DFT results

When TaCo<sub>4</sub>Cu (F-43m) is calculated with PBEsol, the E<sub>form</sub> is -0.1 eV/atom.